Calculated properties

| Crystal | Method | Result |
|---|---|---|
| Pm-3m Ti3AlC(100) on Cmcm NbB(010) | r2SCAN+rVV10 | work of separation (WoS) 4.49 J/m²; shortest nearest-neighbour distance across the interface 2.23 Å; work function of the film minus that of the substrate 0.313 eV |
| P63/mmc Li3As(0001) on F-43m AlSb(111)B | r2SCAN+rVV10 | work of separation (WoS) 1.19 J/m²; shortest nearest-neighbour distance across the interface 2.49 Å; interface dipole -1.83 eV |
| R3m MoS2(0001) on Ibam SiSe2(100) | r2SCAN+rVV10 | work of separation (WoS) 0.155 J/m²; shortest nearest-neighbour distance across the interface 3.39 Å; interface dipole 0.129 eV |
| Cmcm Zr3AlN(021) on Fm-3m TiC(100) | r2SCAN+rVV10 | work of separation (WoS) 3.46 J/m²; shortest nearest-neighbour distance across the interface 2.04 Å; work function of the film minus that of the substrate -0.541 eV |